[HSE06 hybrid DFT] monoclinic Ga₂O₃, Fe-for-Ga substitution paired with a Li-for-Ga substitution (Fe_Ga–Li_Ga), charge state 0, total spin 5/2, Ga sites with CN = 4 (avg. Ga–O 1.84 Å) and CN = 6 (avg. 2.00 Å), point group ≈ C1: total spin population on the Fe atoms = 3.56 electrons, total spin population on the Ga atoms = 0.02 electrons, total spin population on the Li atoms = 0.00 electrons, total spin population on the O atoms = 1.42 electrons
[B3LYP-D4/C-PCM with no outer waters] [V(C₂H₅O₇P₂)(OH)(H₂O)₃]⁻ in aqueous solution, octahedral, triplet, ligand bound by 2 phosphoryl O, protonated at alcohol O and phosphoryl O; ligand, in any protonation state: 1-hydroxyethane-1,1-diphosphonate: largest harmonic vibrational wave number ν̃ = 3820 1/cm
[RPBE] B at the Cu(111)/TaN(0001) coincidence interface with N-terminated WC-type TaN, 1 solute per 0.66 nm², 4:3 surface unit cell match, twist angle 30°, TaN strain -0.6% and -0.6% (remark: the same calculation in r2SCAN missed its lab check; an idealized interface, with no sites tried inside the TaN; the fracture surfaces are metastable): ΔW_sep per solute atom (Rice-Wang), solute on the TaN fracture surface, negative for embrittlement = -0.97 eV
[PBEsol on HSE06 geometries] HfZrO4 (space group Pc), Ga on Hf's site next to Ta on Hf's site, polar orthorhombic phase, Hf and Zr in alternate (001) planes, charge -1, spin 1/2, about C1 symmetry, nucleus: Zr with 7 O at 2.08 to 2.29 Å, 3.39 Å from the atom with the most spin (remark: hardly checked against measurements for such a metal; the isotropic part lacks core polarization): anisotropic component (A∥ − A_iso)/2 of the ⁹¹Zr hyperfine tensor = 1.14 MHz
[LAK on r2SCAN geometries] amorphous In-Zn oxide (In:Zn = 2:1), O atom (bonded to 3 In and 1 Zn; 3.46 Å from the defect) at an O vacancy holding two H (charge +2; as one H on metal and a hydroxyl; the missing O was bonded to 4 In; nearest metals In at 2.1 Å, In at 2.3 Å, In at 2.3 Å, In at 2.7 Å and Zn at 3.7 Å) (remark: such values missed their lab check; a learned potential made the glass): ¹⁷O QCC (C_Q) = 1.59 MHz
[HSE06-D3//r2SCAN+rVV10] hydroxylated monoclinic ZrO₂(001) (7.5 bridging OH per nm²) with adsorbed PH₃, non-dissociative adsorption, θ = 0.93 nm⁻² (remark: not checked against measurements): binding energy to the surface (negative if bound) = -0.60 eV
[r2SCAN+rVV10] a single V adatom on Pt(111) (remark: functionals disagree on its spin): minimum adatom–Pt distance at the TS of the lowest-barrier hop = 2.27 angstrom, transition-state height above the clean surface's topmost atom, for the lowest-barrier hop = 1.65 angstrom, QTAIM (Bader) charge at the saddle point of the lowest-barrier hop = 1.19 e, magnitude of the adatom's Hirshfeld magnetic moment (spin only) at the easiest hop's transition state = 1.84 μ_B
[harmonic transition-state theory on RPBE//rev-vdW-DF2] reaction Mo((CH3)3CN)2(N(CH3)2)2* + O* → Mo((CH3)3CN)2(CH3NCH2)(N(CH3)2)* + OH* on Mo(321) precovered with 7.8 O per nm², slab area 1.67 × 10⁻¹⁴ cm² per cell (remark: the layer rearranges into a higher form than its reference, and a lower one may exist; it may split as it lands; may be too fast, as any rise to the separated fragments isn't counted): log10 of the forward rate constant in s⁻¹ at 200 °C, per site at unit coverages = -5.9, log10 of the forward rate constant in s⁻¹ at 300 °C, per site at unit coverages = -2.5, log10 of the forward rate constant in s⁻¹ at 400 °C, per site at unit coverages = -0.2
[rev-vdW-DF2] bare monoclinic HfO2(-111), band of the Hf-F stretch of F bonded to Hf and Mo (mixed with the Hf-F stretch of F bonded to two Hf; the 3rd highest in wavenumber of 3 such; one mode per cell) at the reacting site after the step MoF6 → MoF5* + F*, 1.3 nm² cell (remark: not checked against measurements; other bonds also changed, which the equation doesn't show; the product may have lower forms; less sure, as it couples to atoms that were held): integrated IR absorption intensity per cell, polarised along the surface normal = 24 km/mol
[RPBE//rev-vdW-DF2] reaction Ru(EtCp)(dmpd)* → Ru(CH3C(CH)CHC(CH2)CH3)(EtCp)* + H* on Ru(0001) precovered with 7.5 CO per nm², 1.59 nm² cell, dmpd: 2,4-dimethylpentadienyl (remark: the reactant is unbound in this method, so this means little): intrinsic activation energy of the surface step, from the adsorbed reactant = 0.65 eV
[r2SCAN on r2SCAN+rVV10 geometries] uncovered (0001) face of titanium, N atom (in C5H14NSi; bonded to 2 C and Si, and to Ti of the surface) of reacted SiMe3(NMe2) (split into C5H14NSi (on Ti) and H (on Ti)), adsorption density 0.84 nm⁻² (remark: other products may be lower): Q_Bader of N (ground state) = -1.48 e, q_Bader(N) with the core hole (hole charge included) = -1.34 e, Bader electrons gained by the adsorbate upon core-hole creation (overestimates the charge transfer) = 0.52
[r2SCAN meta-GGA] Ge-I, substitutional cerium dopant (remark: the spin is unsure): number of unpaired spins in charge state +1 = 1, number of unpaired spins in charge state -1 = 1, Ce site-projected magnetic moment inside the PAW augmentation sphere, defect charge +1 = 0.96 μ_B, Ce site-projected magnetic moment inside the PAW augmentation sphere, defect charge -1 = 0.97 μ_B
[r2SCAN on HSE06 geometries] HfSiO4 (space group I41/amd), Sb on Hf's site, charge 0, spin 1/2, about D2d symmetry, nucleus: Sb with 8 O at 2.15 to 2.32 Å, part of the defect and with the most spin (remark: this charge is never the stable one; the isotropic part lacks core polarization; in a test radical the isotropic part was over 25% off the all-electron value): isotropic ¹²¹Sb hyperfine coupling constant = 21682 MHz, anisotropic ¹²¹Sb hyperfine constant b (A∥ = a + 2b) = 6.23 MHz
[r2SCAN on HSE06 geometries] tetragonal GeO₂, Al-for-Ge substitution paired with an Al-for-Ge substitution (Al_Ge–Al_Ge), charge 0, spin 1, about Cs symmetry, nucleus: O with 2 Ge at 1.85 to 1.89 Å and 1 Al at 1.89 Å, 2.67 Å from the atom with the most spin, mean of 2 alike: oxygen-17 quadrupole coupling constant (QCC) = 5.64 MHz, ∫(ρ↑ − ρ↓) dV over the atom's Voronoi cell = 0.051 electrons
[HSE06 hybrid DFT] a Ga vacancy near the interface of Al2O3 on As-terminated In0.5Ga0.5As(001), 2.4 Å into the In0.5Ga0.5As from interface 2, the lower As-terminated (001) face of In0.5Ga0.5As against Al2O3, at a site bonded to 4 As (remark: one site in one model; the defect moves or rebonds away from this site): spin-only total magnetic moment of the supercell, charge state +3 = 0.00 μ_B, R_min(As-As) across the vacancy (charge +3) = 2.43 angstrom
[rev-vdW-DF2] bare Cu(110), band of the antisymmetric C-H stretch of CH3 bonded to N (4 modes per cell) at the reacting site after the step SiMe3(NMe2) → SiMe3* + NMe2*, 1.1 nm² cell (remark: not checked against measurements; the product may have lower forms): integrated IR absorption intensity per cell, polarised along the surface normal = 27 km/mol
[HSE06 hybrid DFT] GaP, Pt-for-Ga substitution (Pt_Ga), μ_tot(q = -1) = 0 μB, μ_tot(q = -2) = 1 μB (remark: the spin is unsure; a lower electronic state was found; such values missed their lab check): energy released on relaxing charge state -1 from the equilibrium geometry of charge state -2 to its own = 0.31 eV, HR factor, q = -1, starting at the q = -2 geometry = 22, effective vibrational energy ħΩ of the charge -1 state along the -1/-2 configuration coordinate = 13 meV, energy released on relaxing charge state -2 from the equilibrium geometry of charge state -1 to its own = 0.21 eV, HR factor, q = -2, starting at the q = -1 geometry = 18, effective vibrational energy ħΩ of the charge -2 state along the -1/-2 configuration coordinate = 10 meV
[DFT (PBEsol)] α-cristobalite SiO₂(101) with a single-silanol density of 4.9 nm⁻², band of the O-H stretch of weakly hydrogen-bonded OH bonded to Si (the lower in wavenumber of 2 such; 2 modes per cell) at the reacting site before the step O-H* + HfCp(NMe2)3 → O-Hf(C5H5)(NMe2)2* + HNMe2, computational cell 1.6 nm² in area (remark: not checked against measurements): integrated IR absorption intensity per cell, polarised along the surface normal = 29 km/mol
[r2SCAN meta-GGA] an O vacancy with added F near the interface of SiO2 on Si(001) (model 2), 0.8 Å into the Si from interface 1 (remark: one site in one model; the same calculation in HSE06 missed its lab check): +1/-1 trap level above the silicon valence band edge = 0.46 eV
[r2SCAN+rVV10] polar orthorhombic (Pca21) Hf0.75Zr0.25O2 with Sc on 12.5% of the cation sites and compensating vacancies on 3.12% of the O sites, stress-free, one quasi-random Hf21Zr7Sc4O62 cell: mean Bader net atomic charge on scandium = 2.12 e, mean Bader net atomic charge on hafnium = 2.72 e, mean Bader net atomic charge on zirconium = 2.69 e, mean Bader net atomic charge on oxygen = -1.36 e
[r2SCAN-D4//ωB97X-D3(BJ)] gas-phase ion-pair formation e⁻ + Mn(EtCp)(OH) → Mn(OH)⁺ + EtCp⁻ + e⁻ (remark: not checked against measurements): thermodynamic threshold energy at 0 K = 8.99 eV
[rev-vdW-DF2] cluster of 3 manganese atoms on an octahedrally coordinated (1T) HfS₂ monolayer, lowest-energy isomer identified, without surface reaction (remark: the same calculation in r2SCAN+rVV10 missed its lab check; its magnetic state differs between methods; the flat form isn't level): island binding energy per atom with respect to well-separated adatoms (> 0 if bound) = -0.23 eV, reaction energy for cluster(N) → cluster(N−1) + isolated adatom, all adsorbed = -0.07 eV, E_b = (E_slab + n E_atom − E_cluster/slab)/n = 2.45 eV
[r2SCAN+rVV10] porous OSG (SiCOH) with CH3/Si = 2/3 (Si₂₇C₁₈O₄₅H₅₄ cell), reaction Si-CH3 + H2S → Si-SH + CH4 of one molecule with one Si-CH3 bond, at one 1.84 Å bond picked as typical, with the attacked Si bonded to O at 1.62, O at 1.62, O at 1.64 and C at 1.84 Å, and the leaving C to H at 1.09, H at 1.09, H at 1.10 and Si at 1.84 Å at angles of 111°, 111° and 111° to the bond, with the molecule beside it, before it reacts (remark: the glass is a bond-switching model): Si–C distance (attacked atom to leaving atom) = 1.84 angstrom, separation between the Si under attack and the incoming molecule's S = 4.29 angstrom, interatomic distance between the reacting molecule's S and the migrating H = 1.35 angstrom, C(leaving)–H(transferred) distance = 3.32 angstrom
[PBEsol ΔSCF on r2SCAN+rVV10 geometries] amorphous Al2O3 with 7.2 OH per nm², C atom (bonded to H and 2 C; one of 5 alike) of intact adsorbed SiPh(OMe)3, coverage 0.45 per nm² (remark: not checked against measurements; one small patch, and a learned potential made the glass; the surface is metastable, as it has a lower form): core-level C 1s binding-energy shift (relative to C bonded to H and 2 C in gaseous SiPh(OMe)3, a mean over 5 such atoms) = 0.03 eV